## monoclinic ZrO₂(1̄11) hydroxylated to 4.5 bridged OH groups/nm², surface Zr atom (bonded to 6 O, and to N of the adsorbate; 1.5 Å below the adsorbate-free surface's top heavy atom) beside intact adsorbed SiMe3(NMe2), adsorbed at a surface density of 0.75 × 10¹⁴ per cm²
HSE06 ΔSCF on r²SCAN+rVV10 geometries results
remark: its lab check passed, but had no case like this; a bond of the surface opens; less sure for a transition metal in a compound
Zr 3d5/2 core-level shift with respect to the substrate line: -0.09 eV